Mo on W's site beside an adatom of H in free-standing monolayer 2H-WS2 by HSE06 (remark: not checked against measurements) -> formation energy when neutral (from bcc Mo, H2 gas and bcc W) 1.48 eV
S-substitutional Bi in freestanding ML 2H-MoS2 by HSE06 (remark: not checked against measurements) -> formation energy when neutral (from solid Bi and α-S) 2.59 eV
Ni atom at an interstitial site inside a suspended 2H-WSe2 monolayer by r2SCAN+rVV10 (remark: the same atoms are lower as another defect; not checked against measurements) -> formation energy when neutral (from fcc Ni) 2.38 eV